Computed values

When a (11-20)-oriented surface of MgCdHg2Te4 (R3m, no. 160) (4.6 Å thick film) is calculated with HSE12, the calculated min. direct gap is 2.696 eV.
When Sn5Si3C4Ge4 (Cm) is calculated with PBEsol, the average DOS within approximately ±0.4 eV of the Fermi level is 0.104 states/eV per atom and the ΔE_mix vs. Pmc21 Si2CGe and Pmc21 Sn2CGe is -34.18 meV/atom.
We ran WC on BaAu2GaAl (I-4m2, no. 119) and found that its average DOS within approximately ±0.4 eV of the Fermi level is 0.509 states/eV per atom.
When Ta6Ru7 (R-3m, no. 166) is calculated with PBEsol, the c33 is 451.6 GPa, the c44 is 79.97 GPa, the isotropic Poisson ratio (VRH) is 0.345, the longitudinal wave speed c_L in a polycrystal is 5.239 km s⁻¹, the shear sound speed (polycrystalline) is 2.547 km s⁻¹ and the θ_D^el is 341.5 K.
When a (0 1 0)-oriented surface of Pd4Cu3In2 (C2/m, no. 12) (6.0 Å thick film) is calculated with HISS (remark: doubtful), the average DOS within approximately ±0.2 eV of the Fermi level is 0.363 states/eV per atom.
We ran MACE-MPA-0 (machine-learned potential) on Nb4NiPt (P4mm, no. 99) and found that its θ_D^el is 341.8 K.
When Ta3MoN2 (P3m1, no. 156) is calculated with HSEsol, the average DOS within approximately ±0.4 eV of the Fermi level is 0.400 states/eV per atom.
We ran HISS on a (1 1 0)-oriented surface of Rb2KRhF6 (Fm-3m, no. 225) (9.4 Å thick film) and found that its calculated min. direct gap is 5.506 eV.
We ran r²SCAN on N at the O position (N_O) (5-fold site) in α-Na2UO4 (12.5% N doping) (remark: doubtful) and found that its M_tot per cell is 1 Bohr magnetons.
When Pb substituting for Ti in ZrTiTa2N4 (Pmm2) (1 in 4) is calculated with optB88-vdW, the average DOS within approximately ±0.4 eV of the Fermi level is 0.368 states/eV per atom.
When Cd at the Zn position (Cd_Zn) in Lu2ZnO4 (C2/m, no. 12) (1/4 substitution) is calculated with PBE0-1/3, the calculated largest spacing between adjacent energy levels near the Fermi level is 5.527 eV and the calculated HOMO-LUMO energy gap ΔE_HL is 5.527 eV.
When a neutral Nb vacancy (site 2 of 3) in Ta5Nb3C2N2 (P3m1) (48-atom cell, from the pure elements) is calculated with LDA (remark: doubtful: it includes the strain energy of another functional's geometry), the energy of formation is 3.71 eV.
We ran PBEsol on AgSn2Sb (R-3m, no. 166) (remark: without LO-TO splitting) and found that its highest Γ-point phonon frequency is 123 cm^-1.
We ran r²SCAN+rVV10 on a (110) film of HfAl (about 12 Å thick, with Ta for the outermost Hf) and found that its average DOS within approximately ±0.2 eV of the Fermi level is 0.591 states/eV per atom.
We ran BEEF-vdW on FeTi2O5 (P-1, no. 2) and found that its maximum atom-resolved spin moment is 3.548 Bohr magnetons.
When a (1 1 0)-oriented surface of W4Ir5Zn (P4/mmm, no. 123) (7.8 Å thick film) is calculated with HSE06, the calculated band gap is 0.00 eV.